Within r²SCAN, Ra2FeO4 [I4/mmm, no. 139] is found to have a ΔH_f of -2.30 eV/atom.
NaCdBr3 [R-3, no. 148] was studied in HSE06, where its theoretical E_g (direct) equals 4.33 eV.
Within r2SCAN+rVV10, Cs2OsO2Cl4 [I4/mmm, no. 139] is found to have a ΔH_f of -1.58 eV/atom.
Within PBE, BaHBr [P4/nmm] is found to have a theoretical density of 4.68 g cm⁻³, a formation energy ΔE_cp relative to the most competing phases of -34 meV atom⁻¹ and an E_coh of 3.29 eV/atom. As measured, BaHBr (P4/nmm) has a density of 4.69 g/cm³ (PbFCl type).
LuMnGa [P4/nmm, no. 129] was studied in r²SCAN, where its net magnetization equals 0.00 μB per atom.
Within r²SCAN, SnSiO4 [I41/amd] (no spin) is found to have a volume per atom of 10.6 Å³ per atom.
Cs2MnO3 [C2, no. 5] (element: Mn) was studied in PBEsol+U+V, where its average Hubbard interaction ⟨U⟩ by the linear-response (LR) method equals 6.81 eV, its mean extended Hubbard parameter V for metal–ligand pairs (linear response) equals 1.59 eV and its PBEsol+U+V d-orbital weight at the VBM equals 21 %.
ordered Rb0.25Li0.75Br [Cmc21, no. 36] was studied in r2SCAN+rVV10, where its volume per atom equals 28.5 Å³ per atom.
Li4SiS4 [C2/c, no. 15] was studied in r²SCAN, where its net magnetization equals 0.00 μB per atom.
LaVO4 [P3121, no. 152] was studied in r²SCAN, where its tensile modulus equals 78 GPa.
Ba2YbReO6 [Fm-3m, no. 225] was studied in r²SCAN, where its ΔH_f equals -2.85 eV/atom.
Within r2SCAN linear response, K4MnO3I2 [C2/m, no. 12] (transition: Néel) is found to have a θ_CW (linear response) of -541 K, a spin-wave bandwidth (linear response) of 118 meV and a spin-wave velocity v_sw from linear-response theory of 42.9 km s⁻¹.
UPSe [P4/nmm, no. 129] was studied in r²SCAN, where its theoretical density equals 8.85 g cm⁻³, its formation energy ΔE_cp relative to the most competing phases equals -39 meV atom⁻¹, its E_coh equals 5.10 eV/atom and its density of states at the Fermi energy equals 0.63 per eV per atom.
Mn3NiZnGa [Amm2] was studied in r²SCAN, where its volume per atom equals 13.7 Å³ per atom.
Within HSE06+D3, Ba3Lu2Au2O5 [I4/mmm, no. 139] is found to have a theoretical energy band gap of 2.19 eV.
Within r²SCAN, CsFe2Sb2 [Cmcm, no. 63] is found to have a theoretical density of 5.60 g cm⁻³, a formation energy ΔE_cp relative to the most competing phases of 110 meV atom⁻¹, an E_coh of 3.19 eV/atom and a density of states at the Fermi energy of 0.17 per eV per atom.
ordered Ba0.5Ca0.5Fe2O4 [P-31m, no. 162] was studied in PBE, where its theoretical density equals 4.47 g cm⁻³, its formation energy ΔE_cp relative to the most competing phases equals -58 meV atom⁻¹ and its E_coh equals 5.34 eV/atom.
Within a study of an altermagnet's splitting in HSE06 (with r2SCAN's k-mesh correction), NaMnF3 [Imma, no. 74] is found to have a mean altermagnetic spin-splitting energy calculated with the HSE06 hybrid functional of 0.003 eV.
Ag2HgI4 [I-4] (gap: HSE06, wavelength: 450, thickness: 500) was studied in an independent-particle absorption spectrum (r2SCAN+rVV10, shifted to HSE06's gap), where its theoretical absorption onset relative to the band gap equals 0.03 eV, its refractive index at 450 nm equals 2.68 and its refractive-index anisotropy at 450 nm equals 0.032.
CsInBr2 [Pmc21, no. 26] was studied in r2SCAN+rVV10, where its volume per atom equals 35.7 Å³ per atom.
KRe2N5 [R-3m, no. 166] was studied in r2SCAN+rVV10, where its theoretical density equals 5.05 g cm⁻³, its formation energy ΔE_cp relative to the most competing phases equals 307 meV atom⁻¹ and its E_coh equals 5.05 eV/atom.
Within r²SCAN, TlAl(CO3)2 [R-3] is found to have a theoretical E_g (direct) of 4.66 eV.
TiF4 [I-4] was studied in r²SCAN, where its theoretical density equals 2.69 g cm⁻³, its formation energy ΔE_cp relative to the most competing phases equals 19 meV atom⁻¹ and its E_coh equals 5.24 eV/atom. Experiment gives TiF4 (Pnma) a density of 2.798 g/cm³ (293.7 K) and a cohesive energy of 5.06 eV per atom (heats of formation).
Within r²SCAN, Sr2CuFeO3S [P4/nmm] is found to have a volume per atom of 14.8 Å³ per atom.